First-principles data

Task: estimate the DFT-LDA result for orthorhombic W2V2CN3 in Cmmm.
Answer: density of states within about 0.2 eV of the Fermi level 0.721 states/eV per atom

Task: estimate the DFT (PBEsol) result for trigonal V5W4 in P-3m1.
Answer: density of states within about 0.2 eV of the Fermi level 0.959 states/eV per atom